Simulation summary

Calculations on the transition state of the gas-phase silylation ScCp2Cl + SiH4 → Sc(SiH3)CpCl + CpH (on the singlet potential energy surface) with ωB97X-D3(BJ) yield an imaginary-mode wavenumber (magnitude) of 176 cm⁻¹, a length of the additional Sc-H bond between the two reactants of 2.07 Å, a Mayer bond order of the additional Sc–H bond between the two reactants of 0.13 and a Σq_Hirshfeld (atoms of reactant 1) of 0.15 e.
With ωB97X-D3(BJ), we obtain for the transition state of the gas-phase ligand exchange Mo(N(CH3)2)4 + Si2H6 → MoH(N(CH3)2)3 + CH3N(CH3)SiH2SiH3 (triplet PES, step 1/2) an imaginary-mode wavenumber (magnitude) of 65 cm⁻¹, a length of the additional Mo-Si bond between the two reactants of 2.89 Å, a Mayer bond order of the additional Mo–Si bond between the two reactants of 0.21, a Σq_Hirshfeld (atoms of reactant 1) of 0.12 e and a summed atomic spin populations Σρ_spin of the reactant 1 fragment of 1.95.
With ωB97X-D3(BJ), we obtain for the Ta(CH3O)5 + HI → Ta(CH3O)4I + CH3OH protolysis transition state in the gas phase (on the singlet potential energy surface) an imaginary-mode wavenumber (magnitude) of 85 cm⁻¹ and a Σq_Hirshfeld (atoms of reactant 1) of 0.06 e.
Calculations on the transition state of the gas-phase oxidative addition Rh(acac)(cod) + CH3CH2I → Rh(C2H5)(acac)(cod)I (singlet path; acac: acetylacetonate, cod: 1,5-cyclooctadiene) with ωB97X-D3(BJ) yield an imaginary-mode wavenumber (magnitude) of 368 cm⁻¹ and a Σq_Hirshfeld (atoms of reactant 1) of 0.00 e.